According to PBEsol on r2SCAN+rVV10 geometries, a vacuum-separated HfO$_2$ (111) slab containing 5 cation planes and constructed from the non-centrosymmetric orthorhombic structure (space group Pca2_1) (ε$_{biaxial}$ = -1.5%, bare slab, polar axis ∥ [001]) (remark: not checked against measurements; includes the effect of the field from its faces' net charge) has an excess energy per surface area (mean of both faces, relative to the equally strained crystal) of 1.365 J/m² and an energy relative to the bulk monoclinic (P21/c) phase without strain of 451.2 meV per cation.